Simulation summary

| compound | symmetry | case | theory | remark | result |
|---|---|---|---|---|---|
| Ge–H bond rupture by F⁻(aq) in the Ge model cluster GeH(GeH$_3$)$_2$–H | - | 1 further explicit water, etchant at 1 mol/L, direct path with no adduct | ωB97M-V/SMD//B3LYP-D4 | this method missed its lab check; with so few waters the separated reactants lie too high, so the etchant seems too reactive | G(reactant complex) − G(separated reactants) at 25 °C 25.3 kJ mol⁻¹; ΔG$_{TS}$ relative to the free reactants at 25 °C (Ge–F formed, Ge–H broken, H transferred) 149.4 kJ mol⁻¹; free energy of the product complex with respect to the isolated reactants at 25 °C 28.8 kJ mol⁻¹ |
| a-In-Ga-O (cation ratio In:Ga = 1:1) | - | O atom (of those within 4 Å) whose 1s level changes most at an O vacancy (charge +2) | r²SCAN | such values missed their lab check; a learned potential made the glass; some sites include a lasting rearrangement of the glass | absolute value of C_Q(¹⁷O), averaged over 16 sites 4.15 MHz; smallest magnitude of C_Q = e²qQ/h for ¹⁷O among 16 sites 1.85 MHz; max abs(C_Q) of ¹⁷O over 16 sites 6.34 MHz; standard deviation (1σ) of the magnitude of the ¹⁷O quadrupolar coupling constant C_Q over 16 sites 1.39 MHz; mean absolute nuclear quadrupole coupling constant C_Q of oxygen-17 across the 4 sites bonded to 2 indium and 1 gallium neighbours 4.82 MHz; mean absolute nuclear quadrupole coupling constant C_Q of oxygen-17 across the 6 sites bonded to 1 indium and 2 gallium neighbours 4.51 MHz |
| Ru | P63/mmc | free-standing 0.23 nm thick (10-10) film, 2 atomic layers, both faces Ru-terminated and cut 0.78 Å above the next layer | r²SCAN | the relaxation wasn't fully converged; magnetic here, unlike the bulk, perhaps spuriously | optimized spacing between layers 1 and 2, counted from the top surface 0.655 Å |
| gas-phase reaction AlH(CH3)2 → Al(CH2)(CH3) + H2 | - | - | r²SCAN+rVV10//PBE0-D3(BJ) | not checked against measurements | ΔH$_r$(T = 298 K) 270.8 kJ mol⁻¹ |
| HfO$_2$ in space group Pca2₁ (No. 29) | - | (101)-oriented film, ε = -1% (biaxial), monodomain, x1 along the long cell axis, x3 along P referenced to fluorite | r²SCAN+rVV10 | not checked against measurements | piezoelectric coefficient e$_{33}$ -1.50 C m⁻²; piezoelectric coefficient e$_{31}$ -1.45 C m⁻²; piezoelectric coefficient e$_{32}$ -1.57 C m⁻²; piezoelectric coefficient e$_{15}$ -0.22 C m⁻²; piezoelectric coefficient e$_{24}$ 0.63 C m⁻² |
| gas-phase dissociation AuCl(NH3)⁻ (in loosely held pieces) → Au(NH3)⁻ (as loosely held pieces) + Cl | - | - | ωB97M-V//ωB97X-D3(BJ) | not checked against measurements; unsure, as CCSD(T) disagrees | 0 K dissociation energy 3.10 eV |
| wurtzite AlN | P63mc | vacancy of Al next to a vacancy of N, charge +3, spin 3/2, about Cs symmetry, nucleus: Al with 4 N at 1.87 to 1.88 Å, 1.88 Å from the atom with the most spin, mean of 2 alike | DD-PBE0 on HSE06 geometries | a state with opposed spins is lower; the ground state is unsure | ²⁷Al C$_Q$ -2.39 MHz; ∫(ρ↑ − ρ↓) dV over the atom's Voronoi cell 0.002 electrons |
| pair of neutral Ne and Cr atoms in vacuum | - | lowest state found, referenced to the free atoms | scalar-relativistic r²SCAN | not checked against measurements | pair potential V(r) at r = 2.6 Å 0.115 eV; pair potential V(r) at r = 2.8 Å 0.061 eV |
| Ir(111) whose terrace holds 3.9 O atoms per nm² | - | etch step *IrO2 + *O → IrO3(g) (the Ir is an adatom, and takes O from the terrace), 1.02 nm^2 surface supercell | r²SCAN+rVV10 | its electronic state is in doubt | Bader charge on the reacting O atom in the transition state -0.82 e |
| MoSi$_2$ | #139 | C11b structure, uniaxial tension along [100], all other stress components relaxed | r²SCAN | - | ρv² of the slowest elastic wave at 10% elongation 114.4 GPa; ρv² of the slowest elastic wave at 12.5% elongation 95.0 GPa |
| gaseous Si(allyl)Me2 | - | name: (allyl)dimethylsilicon | ωB97M-V//ωB97X-D3(BJ) | not checked against measurements | adiabatic electron affinity (rearranged anion) 0.95 eV |
| pristine NiSi(010) in the Pnma setting with b as the smallest lattice parameter | - | P atom (in Cl2P; bonded to 2 Cl, and to 2 Si of the surface) of reacted PCl3 (split into Cl2P (on Ni and Si) and Cl (on Si)), θ = 0.89 nm⁻² | RPBE ΔSCF on r²SCAN+rVV10 geometries | not checked against measurements; the thin slab distorts; the surface is metastable, as it has a lower form; other products may be lower | phosphorus 2p3/2 core-electron binding energy shift (ΔCEBE) from P bonded to 3 Cl in gaseous PCl$_3$, after addition of the work function of the surface without adsorbate -3.99 eV |
| F⁺ fragment ion production via e⁻ + GeH$_2$F → GeH$_2$ + F⁺ + 2e⁻ in the gas phase | - | - | B2GP-PLYP-D3(BJ)//ωB97X-D3(BJ) | not checked against measurements | thermodynamic threshold energy at 0 K 21.61 eV |
| the aqueous reaction H2O2 + H14Si9 (SMILES [SiH2]1[SiH]2[SiH2][SiH]3[SiH2][SiH]1[SiH2][SiH]3[SiH2]2) → H2O + H14OSi9 (SMILES O[Si]12[SiH2][SiH]3[SiH2][SiH]([SiH2][SiH]1[SiH2]3)[SiH2]2) | - | undissociated molecules at 1 mol/L in pure water, no explicit solvent | ωB97M-V/SMD//B3LYP-D4 | checked against only a few measurements | free-energy change ΔG from reactants to products at 25 °C -394.5 kJ mol⁻¹; reaction energy (electronic, no ZPE or thermal corrections) -411.3 kJ mol⁻¹ |
| gaseous TaCl4(NEt2)⁺ | - | doublet, cation of: tetrachloro(diethylamido)tantalum | ωB97X-D3(BJ) | the ion is at best metastable | widest Cl–Ta–N angle 127 degrees |
| reaction SiH(NiPr$_2$)(g) + e⁻ → Si(NiPr$_2$)⁺(g) + H(g) + 2e⁻ | - | - | ωB97M-V//ωB97X-D3(BJ) | not checked against measurements | thermodynamic threshold energy at 0 K 8.93 eV |
| an isolated pair of neutral Y and Tl atoms | - | lowest electronic state found, spin-unrestricted | scalar-relativistic MP2 | unlike r2SCAN's | net number of unpaired spins at a separation of 0.7 Å 0.00; net number of unpaired spins at a separation of 1.2 Å 0.00; net number of unpaired spins at a separation of 1.3 Å 0.00; net number of unpaired spins at a separation of 1.4 Å 0.00; net number of unpaired spins at a separation of 1.5 Å 0.00 |
| wurtzite GaN | P63mc | interstitial W, in its lowest form at each charge | r²SCAN | not checked against measurements | relaxation volume in charge state +4 with the Fermi level at the valence band maximum 23.8 Å^3; defect relaxation volume in charge state +4 at E$_F$ = E$_{CBM}$ 46.6 Å^3; rate of change of the formation energy with equibiaxial tensile strain in (001), charge +4, Fermi level at the top of the valence band -611 meV/%; strain derivative of the defect formation energy for uniaxial stress along [100] (tensile strain positive), charge state +4, E$_F$ at the VBM, minimum over defect orientations -217 meV/%; max ∂E$_{form}$/∂ε for [100] uniaxial stress, tension positive, maximum taken over orientations, charge state q = +4, ε$_F$ = VBM -201 meV/% |
| gaseous Sn(NH2)2 | - | name: diamidotin | ωB97M-V without VV10//ωB97X-D3(BJ) | - | permanent dipole moment 0.40 D |
| bare TiN(100) slab | - | reaction MoO2Cl2 → MoO2Cl* + Cl* at a full inhibitor layer of butyltrihydroxysilane (bound by Si(nBu)(OH)3 → SiC4H11O3* + ½ H2; 5.6 per nm²), 1.78 nm² slab cell, gas phase at 10 Pa | transition-state theory on optB88-vdW//r²SCAN+rVV10 | not checked against measurements; from a constrained structure, not a true saddle; its electronic state is in doubt; the final products' energy is unknown; with estimated vibrations | log10 of the net turnover frequency in s⁻¹ at 250 °C, neglecting competing reactions -53.4; log10 of the net turnover frequency in s⁻¹ at 400 °C, neglecting competing reactions -42.0; log10 of the net turnover frequency in s⁻¹ at 550 °C, neglecting competing reactions -34.7 |
| Ru4 cluster adsorbed on clean MgO(100) | - | lowest-energy structure found, unreacted with the surface | HSE06+D3(BJ)//r²SCAN+rVV10 | the same calculation in r2SCAN+rVV10 missed its lab check; the program warned about an electronic state | energy gain per atom on clustering of isolated adatoms (positive if clustering is favourable) 1.64 eV; average binding energy per atom of the supported cluster, free-atom reference (positive = bound) 2.93 eV; fragmentation energy into adsorbed clusters of 2 and 2 atoms 2.30 eV |
| Al$_3$Y | #194 | Y vacancy defect (Vac$_{\mathrm{Y}}$) | PBEsol + transition-state theory with r²SCAN vibrations | the same calculation in r2SCAN missed its lab check on diffusion in compounds; a lower path may exist; an unusually large prefactor, for which the harmonic approximation is untested | log10 of the defect diffusion coefficient along the c axis in cm²/s at 300 °C -28.3 |
| fluorite-type CoSi2 | Fm-3m | interstitial He, in the lowest form on its migration path | RPBE | not checked against measurements | isotropic elastic dipole (positive for lattice expansion) 4.3 eV |
| Al-substituting Ta at the [001] symmetric tilt Σ5 (310) grain boundary in CsCl-type RuAl | - | area per solute atom of 0.84 nm² | GGA-PBEsol | not checked against measurements | ΔE$_{seg}$ for the lowest-energy segregation site, bulk RuAl substitutional reference (negative = attractive) 0.29 eV |
| slab of Ge(111) whose top-layer atoms are each capped with one H | - | etch step (*Ge)3GeH + HF(g) → (*Ge)3GeF + H2(g) (HF replacing H), supercell cross-section 1.25 nm² | rev-vdW-DF2//r²SCAN+rVV10 | not checked against measurements | adsorption energy E$_{ads}$ before reaction (negative = exothermic) -0.15 eV; E$_{rxn}$ (non-interacting products minus non-interacting reactants) -0.42 eV; E(adsorbed products) − E(separated reactants) -0.47 eV; E$_{des}$ of the gaseous product 0.05 eV |
| S substituting for one Mo atom at a depth of 2.1 Å in Mo(110) | - | - | rev-vdW-DF2 | this method missed its lab check on pure metals | substitution energy of S for Mo (S referenced to gas-phase H$_2$S minus H$_2$, Mo to solid Mo) 1.09 eV; E$_{segr}$ from a like site at 4.4 Å depth to this site (negative if exothermic) 0.17 eV |
| aqueous [PbCl2(H2O)] | - | trigonal pyramidal, singlet | B3LYP-D4/C-PCM with no outer waters | - | O–H distance for the bond involving the most positive hydrogen atom 0.972 Å; zero-point energy correction 66.1 kJ mol⁻¹; Pb coordination number 3 |
| reaction Co(tmeda)Cl2* + SiI3* → Co(tmeda)Cl* + SiClI3* on Co/Si-terminated CoSi(100) | - | tmeda: tetramethylethylenediamine | harmonic transition-state theory on rev-vdW-DF2 | this method missed its lab check on barriers; an adsorbate has partly split; close to its periodic image, so may depend on the cell's size; the barrier may be too low, as DFT didn't follow the whole path; the barrier may be far too high, as the path may not begin at the reactant's lowest pose | lg(k$_{rev}$/s⁻¹) at 300 °C, site-normalised, unit coverages 0.6 |
| H⁺ fragment ion production via e⁻ + LaH$_2$(OH) → LaH(OH) + H⁺ + 2e⁻ in the gas phase | - | - | r²SCAN-D4//ωB97X-D3(BJ) | not checked against measurements | thermodynamic threshold energy at 0 K 16.35 eV |
| O_B–V_N complex in free-standing monolayer h-BN | - | - | HSE06 | the same atoms are lower as another defect; a lower bound, as the guest's own compounds aren't counted; not checked against measurements | formation energy of the neutral defect under B-rich conditions, with μ_O referenced to O$_2$ gas 6.84 eV; formation energy of the neutral defect under N-rich conditions, with μ_O referenced to O$_2$ gas 6.84 eV |
| bond cleavage in gaseous MoSF$_4$⁻ yielding MoSF$_3$⁻ and a neutral F atom | - | - | ωB97M-V//ωB97X-D3(BJ) | not checked against measurements | 0 K dissociation energy 4.93 eV |
| (NH$_2$ + H)/Si(100)-(2×1) with one pair on every dimer and all pairs oriented alike along the row | - | band of the antisymmetric N-H stretch of NH2 bonded to Si (the higher in wavenumber of 2 such; one mode per cell) at the reacting site after the step N-H* + MoO2Cl2 → N-MoO2Cl* + HCl, supercell cross-section 1.2 nm² | GGA-PBEsol | the product may have lower forms | average length of the stretching bonds 1.021 Å |